Computed values

adsorbate reaction SiF* + H* ⟶ HF* + Si* on the (211) surface of iridium by rev-vdW-DF2 → F-Si bond length in the transition state (breaking bond) 2.37 Å, F-H bond length in the transition state (forming bond) 0.97 Å, abs(ν_imag) at the TS, rigid slab 45 cm^-1, net adsorbate charge at the transition state from Bader analysis 0.98 e, ZPE correction to the forward barrier 0.03 eV
SiC-capped IrAl(110) in the CsCl structure, thin cap generated by melt-quench, 43×10¹⁸ atoms/m² layer, arithmetic mean of 2 samples, lateral supercell area 101 Å² by PBEsol + spin-orbit coupling + Boltzmann transport (remark: the same calculation in r2SCAN missed its lab check on pure metals; a learned potential made the layer; a wider cell would probably scatter more) → 1 - p (0 for a specular surface) 0.352, current-direction-averaged slope of film resistivity versus inverse thickness per surface, thick-film limit 15.25 μΩ cm nm, one surface's contribution to (ρ − ρ_0)d in a thick film with current along [001] 11.21 μΩ cm nm, one surface's contribution to (ρ − ρ_0)d in a thick film with current along [1-10] 19.17 μΩ cm nm
the reaction AlH3Cl* → AlH2Cl* + H* on Al-terminated Al3Ta(110) by harmonic transition-state theory on optB88-vdW//rev-vdW-DF2 (remark: the same calculation in rev-vdW-DF2 missed its lab check on barriers) → log10 of the forward rate constant in s⁻¹ at 200 °C 11.5, log10 of the forward rate constant in s⁻¹ at 300 °C 11.9, log10 of the forward rate constant in s⁻¹ at 400 °C 12.1, log10 of the reverse rate coefficient in s⁻¹ per surface site at 300 °C, for unit coverages of the reacting species 12.3
orthorhombic molybdenum mononitride (space group #62), Ru in solid solution, Δμ_i ≤ 0 and vacancy E_f ≥ 0 as the only bounds on the rich limits, no limits from other compounds by r²SCAN (remark: this method missed its lab check; the perfect host can distort, which makes this less sure; this route is in doubt) → activation energy for Mo-vacancy-mediated diffusion at equilibrium under Mo-rich conditions, referenced to the most stable site 3.43 eV, N-rich equilibrium activation enthalpy of diffusion via V_Mo, with its most stable site as the zero of energy 2.40 eV
reaction C2H5(g) + e⁻ → CH3CH⁺(g, rearranged) + H⁻(g) + e⁻, parent molecule: ethyl radical by ωB97M-V//ωB97X-D3(BJ) (remark: not checked against measurements) → thermodynamic threshold energy at 0 K 11.01 eV
Mo3B2 (space group P4/mbm) by r2SCAN + spin-orbit coupling + Boltzmann transport (remark: the same calculation in r2SCAN missed its lab check) → ρ_ph along the a axis at 373 K 25.5 μΩ·cm, phonon-limited electrical resistivity along c at 373 K 37.4 μΩ·cm, orientationally averaged phonon-limited resistivity at 373 K 28.6 μΩ·cm
gas-phase dissociation SbH2(SMe) → SbH2 + SMe by B2GP-PLYP-D3(BJ)//ωB97X-D3(BJ) (remark: not checked against measurements) → BDE(0 K) 2.34 eV
orthorhombic Hf0.5Zr0.5O2(100)/amorphous SiO2 stack, Si atom (bonded to 4 O at 1.59 to 1.82 Å; 2.9 Å from the defect's centre; 6.1 Å into the amorphous SiO2 from the interface) at an O vacancy (charge +2; 4.6 Å into the amorphous SiO2 from the interface) in a stack by PBEsol ΔSCF on HSE06 geometries (remark: atoms' shifts narrowly missed their lab check; one small model of the interface; the alloy is an ordered stand-in; atoms move off their sites; the frozen core made Si's shifts 12% too large in test molecules) → core-hole screening part of the silicon 2p XPS peak shift from the mean position inside the defect-free amorphous SiO2 layer -0.05 eV
TiCl4 + CH3 → TiCl3 + CH3Cl (abstraction, gas phase) by CCSD(T)//ωB97X-D3(BJ) (remark: the same calculation in ωB97M-V missed its lab check on transition metals' reaction enthalpies) → enthalpy change from reactants to products at 298 K 25.4 kJ mol⁻¹
H/Si(110) surface, H-covered everywhere but the reaction site, reaction SiH2CH3* → SiH* + CH4(g) (elimination from an adsorbed fragment; the group's CH3 leaves with one of its own H atoms) at two bonded surface atoms (Si-SiH2CH3 and Si-H), surface cell area 1.25 nm² by transition-state theory on ωB97M-V//r2SCAN+rVV10 with a CCSD(T) cluster correction (remark: not checked against measurements) → base-10 logarithm of the rate constant (s⁻¹) at 400 °C, with the start of the path as the reference state -8.0, base-10 logarithm of the rate constant (s⁻¹) at 600 °C, with the start of the path as the reference state -3.0, base-10 logarithm of the rate constant (s⁻¹) at 800 °C, with the start of the path as the reference state 0.1, base-10 logarithm of the rate constant (s⁻¹) at 1000 °C, with the start of the path as the reference state 2.3
cubic nickel monoaluminide (space group #221), substitutional Pt impurity at the Ni site (Pt(Ni)) by PBEsol (remark: not checked against measurements) → ΔE_f relative to the most stable Pt site (Ni-rich limit set by E_f = 0 for a native defect) 0.02 eV, ΔE_f relative to the most stable Pt site (Al-rich limit set by E_f = 0 for a native defect) 0.00 eV, formation energy relative to the most stable Pt site, at the midpoint of the chemical potential range 0.00 eV
bare NiSi (010) substrate (Pnma axes, b < a, c), Cl atom (bonded to Si of the surface; one of 2 alike) of reacted TaCl5 (split into Cl3Ta (on Ni and Si) and 2 × Cl (on Si)), adsorbed at an areal density of 0.89/nm² by r2SCAN on r2SCAN+rVV10 geometries (remark: the thin slab distorts; the surface is metastable, as it has a lower form; other products may be lower) → Bader atomic charge q(Cl) in the electronic ground state -0.76 e, Cl Bader charge (core-hole state, incl. hole charge) -0.08 e, increase in the adsorbate's Bader electron population with the core hole (an overestimate of the charge transfer) 0.46
dissociation of adsorbed CH3Br into CH3* and Br* on Si-terminated C54 TiSi2(111) by optB88-vdW//rev-vdW-DF2 (remark: the same calculation in rev-vdW-DF2 missed its lab check) → E_a from the adsorbed reactant 0.75 eV, transition-state level on the energy profile, with the gas-phase reactant as zero 0.32 eV
third transition state in the aqueous cleavage of the Si-N bond of Si(NH2)3-N(SiH3)2 (a cluster model of silicon nitride) by HF with H3O⁺, 3 further explicit waters, etchant at 1 mol/L, its parts already together, associative path; at this point: H transfer by B3LYP-D4/C-PCM → Si-N bond distance (bond to the leaving group) 1.742 Å, magnitude of the imaginary frequency ν‡ 289 cm^-1
interstitial O atom in a TiN(001)/amorphous Ta2O5/TiN(001) structure with 5.2 O/nm² added, d = 1.8 Å from the electrode's outermost plane, interface 1, 8.6×10¹³ cm^-2 by PBEsol (remark: one site in one model; includes a wider rearrangement of the stack; not checked against measurements) → formation energy with E_F at the electrode Fermi level, relative to O2 molecules -1.24 eV
BH3 adsorbate on W(110) by rev-vdW-DF2 (remark: this method missed its lab check) → binding energy to the surface (negative if bound) -3.16 eV
breaking of the silicon-silicon bond in Si(SiH3)F2-SiH3 (a molecular model of silicon) by HF under aqueous conditions, with 6 extra explicit water molecules and 1 M etchant, via an associative route by B3LYP-D4/C-PCM (remark: this method missed its lab check; B3LYP-D4 and ωB97M-V disagree, so the saddle may be misplaced) → Gibbs free energy rise ΔG (25 °C, between the two barrier-defining points of ωB97M-V) 106.4 kJ mol⁻¹
amorphous In-Ga-Zn oxide (In:Ga:Zn = 1:2:1), O atom (bonded to 3 In and 1 Ga; 2.59 Å from the defect) at an O vacancy holding one H (charge -1; as H on metal; the missing O was bonded to 1 In, 2 Ga and 1 Zn; nearest metals Ga at 1.8 Å, In at 2.0 Å, In at 2.2 Å, Zn at 2.5 Å and In at 3.2 Å) by r²SCAN (remark: not checked against measurements; a learned potential made the glass; the structure isn't a minimum in HSE06; metals trap two of the electrons, and in HSE06 such forms are almost never as stable as charge +1; without the cell's charged background, about 0.2 eV higher per unit of positive charge; with the core hole its sign may differ) → initial-state O 1s core-level binding energy shift relative to the O average in the defect-free film 0.77 eV, initial-state O 1s core-level binding energy shift relative to the same atom in the defect-free structure 0.01 eV
single gas-phase pair of neutral Sc and Nb atoms, lowest state found, E_int/V_nn, with V_nn the nuclear repulsion energy by scalar-relativistic r2SCAN (remark: not checked against measurements) → screening function χ at an internuclear separation of 2 Å -0.000272
substitutional F on the O site in amorphous In-Zn-O (In:Zn = 1:1), where the host O had one 1.93 Å bond to Zn and three bonds to In of 2.11, 2.13 and 2.62 Å by DD-PBE0 (remark: a learned potential made the glass; not checked against measurements; one site in one model) → reaction energy for filling the oxygen vacancy with ½F2 (charge state 0 → +1, Fermi level at the CBM, negative if favorable) -4.02 eV, reaction energy for filling the oxygen vacancy with ½F2 (charge state +2 → +1, Fermi level at the CBM, negative if favorable) -4.59 eV
hexagonal La3HfSb5 (space group #193), at the r2SCAN equilibrium geometry by LAK (remark: without dispersion, so weakly bound layers or chains may lie too far apart) → ballistic conductance per unit area across the (0001) plane 0.276 ×10¹⁵ S/m², ballistic conductance per unit area across the (10-10) plane 0.112 ×10¹⁵ S/m², ballistic conductance per unit area across the (11-20) plane 0.114 ×10¹⁵ S/m², ballistic conductance per unit area across the (10-11) plane 0.244 ×10¹⁵ S/m²
gas-phase reaction AlCl2(NHiPr) → AlCl2(NH2) + propene by r2SCAN-D4//PBE0-D3(BJ) (remark: not checked against measurements) → reaction enthalpy change, ΔH_rxn (298 K) 66.2 kJ mol⁻¹
hydroxylated m-ZrO2(-111) at a bridging OH coverage of 4.5 nm⁻², surface O atom (bonded to 2 H and Zr; donating an H bond to O; 0.9 Å above the adsorbate-free surface's top heavy atom) beside reacted hexafluoroacetylacetone (enol) (split into C5HF6O2 (on Zr) and H (on O)), adsorbed at an areal density of 0.75/nm² by r2SCAN+rVV10 (remark: other products may be lower) → shortest O–H bond length 0.97 Å, O-H bond length (max) 0.98 Å, interatomic distance between bonded O and Zr atoms 2.33 Å, H···O distance of the donated hydrogen bond 1.94 Å
EtI adsorbed on bare monoclinic WO3(001), coverage 0.92 per nm², intact by ωB97M-V//r2SCAN+rVV10 (remark: not checked against measurements) → ΔE_ads (negative means binding) -0.82 eV
anatase TiO2 with 1 Be for Ti and 2 interstitial H in 8 formula units, lowest arrangement found, stress-free, space group P1 by PBEsol (remark: not checked against measurements) → lowest zone-center optical phonon frequency of the 26-atom cell without LO-TO splitting 68 cm^-1, maximum optical phonon frequency at Γ (26-atom cell, LO–TO splitting neglected) 3218 cm^-1
V_O-2H complex in a-GaZnO with Ga:Zn = 2:1, site-averaged (3 sites), 3 Ga around each site by HSE06 (remark: a learned potential made the glass; not checked against measurements) → lowest single-jump barrier, M–H → M′–H, charge 0 1.09 eV, metal-to-oxygen transfer barrier for one of two metal-bound H (lowest single hop, giving M–H and OH, charge state 0) 1.72 eV
SiGe (F-43m) with Al on 3.7% of the Ge sites (8.7×10²⁰ cm⁻³), ordered alloy, periodic array of neutral dopants, at the undoped r2SCAN lattice, no spin-orbit coupling by LAK on r2SCAN geometries (remark: not checked against measurements) → distance of E_F below the VB edge 0.310 eV, E_CBM − E_F 1.356 eV
Au atom occupying an Ta site in amorphous Ru37Ta37N26, site average by r²SCAN (remark: a learned potential made the glass) → q_Bader(Au) -0.48 e, atomic volume of Au from Bader analysis 19.5 Å³, magnetic moment of Au 0.0 Bohr magnetons, nearest-neighbor distance of Au 2.31 Å
gaseous SiH3CH2CHCH2, 10 Pa in 100 Pa of N2 by unimolecular rate theory on r2SCAN-D4//PBE0-D3(BJ) (remark: the same calculation in ωB97M-V missed its lab check on main-group rates; faster routes may be missing) → log10 of the upper-bound overall first-order rate of one-step unimolecular decomposition in s⁻¹ at 100 °C -18.9, log10 of the upper-bound overall first-order rate of one-step unimolecular decomposition in s⁻¹ at 200 °C -11.1, log10 of the upper-bound overall first-order rate of one-step unimolecular decomposition in s⁻¹ at 300 °C -6.1, log10 of the upper-bound overall first-order rate of one-step unimolecular decomposition in s⁻¹ at 400 °C -2.6, T(k_tot,upper = 0.01 s⁻¹) for one-step unimolecular decomposition 420 °C
hydroxylated HfO2 (monoclinic) (-111), 2.3 terminal + 2.3 bridging OH/nm^2, reaction O-H* + MoO2Cl2 → O-MoO2Cl* + HCl (first ligand exchange), surface cell area 1.31 nm² by rev-vdW-DF2//r2SCAN+rVV10 (remark: not checked against measurements) → E_ads of the unreacted molecule (negative = bound) -1.82 eV, reaction energy with both reactants and products at infinite separation -1.13 eV, overall reaction energy at the best site found, separated reactants to separated products -1.51 eV, ΔE_rxn from the separated reactants to the adsorbed products, prior to desorption -1.63 eV, desorption energy of the volatile product 0.50 eV
F-terminated wurtzite ZnO(10-10) with 11.9 F/nm², reaction Zn* + F* + HCl(g) → ZnCl* + HF(g) at a top Zn atom (originally bonded to 4 F and 1 O), surface unit cell of 1.34 nm² by HSE06-D3(BJ)//r2SCAN+rVV10 (remark: not checked against measurements; the surface is metastable, as it has a lower form) → reaction energy of ligand uptake -0.70 eV
TaF5···SiH2Cl2 precursor complex on the gas-phase silylation pathway to Ta(SiHCl2)F4 + HF, singlet state by ωB97X-D3(BJ) → distance between the H and F atoms that become bonded in the reaction 2.68 Å, hydrogen-fluorine bond order from Mayer analysis for the bond that the reaction forms 0.00